Simulation summary

At the PBEsol level, the point defect Au_S^{0} (3-fold site) in Cs4Au6S5 [P31m] (cell size N_atoms = 30) shows a mean outward shift of the defect site's first shell of neighbours of -0.524 Å and a largest shift of a host atom of 0.644 Å.
At the PBEsol level, a neutral Sc vacancy in ScTaO4 [Cmmm] (under -3% of biaxial strain in the (100) plane ({110} on the underlying tetragonal axes), 24-atom cell) shows a mean outward shift of the defect site's first shell of neighbours of 0.080 Å and a largest shift of a host atom of 0.821 Å.
At the PBE level, a neutral vanadium-on-silicon antisite defect (site 1 of 2) in InSi2VO8 [I-4m2] (cell size N_atoms = 36) shows a mean outward shift of the defect site's first shell of neighbours of 0.057 Å and a largest shift of a host atom of 0.084 Å.
At the PBE+D3(BJ) level, the point defect Se_S^{0} (site 2 of 3) in Pt3TeS3Se2 [Cm] (cell size N_atoms = 27) shows a mean outward shift of the defect site's first shell of neighbours of 0.025 Å and a largest shift of a host atom of 0.035 Å.
At the PBE level, the point defect V_N^{0} (site 3 of 8) in GeSi2N4 [Pm] (cell size N_atoms = 28) shows a mean outward shift of the defect site's first shell of neighbours of -0.073 Å and a largest shift of a host atom of 0.157 Å.
At the PBE level, a neutral C vacancy (next to 3 Hf and 1 Si) in HfSiC2 [R3m] (28-atom cell) shows a mean outward shift of the defect site's first shell of neighbours of -0.017 Å and a largest shift of a host atom of 0.218 Å.
At the PBEsol level, a neutral Sb-on-Te antisite in SbTe2 [P-3m1] (27-atom cell) shows a mean outward shift of the defect site's first shell of neighbours of -0.048 Å and a largest shift of a host atom of 0.093 Å.
According to PBEsol, the point defect V_Zn^{0} (site 1 of 4) in MgZn2O3 [Cm] (cell size N_atoms = 36) has a mean outward shift of the defect site's first shell of neighbours of 0.232 Å and a largest shift of a host atom of 0.366 Å.
At the PBEsol level, the point defect V_Y^{0} (4-fold site) in LaY2LuO6 [Pm] (cell size N_atoms = 30) shows a mean outward shift of the defect site's first shell of neighbours of 0.392 Å and a largest shift of a host atom of 1.144 Å.
At the r2SCAN level, the point defect V_C^{0} (site 2 of 3) in Hf4TiC5 [R-3m] (cell size N_atoms = 40) shows a mean outward shift of the defect site's first shell of neighbours of 0.074 Å and a largest shift of a host atom of 0.080 Å.
At the PBEsol level, the point defect V_O^{0} (next to 1 Hf and 2 Sn) in HfSnO4 [Cmmm] (cell size N_atoms = 24) shows a mean outward shift of the defect site's first shell of neighbours of -0.061 Å and a largest shift of a host atom of 0.169 Å.
According to PBEsol, the point defect Si_C^{0} (site 3 of 3) in GeSi3C3Sn [P3m1] (cell size N_atoms = 32) has a mean outward shift of the defect site's first shell of neighbours of 0.236 Å and a largest shift of a host atom of 0.310 Å.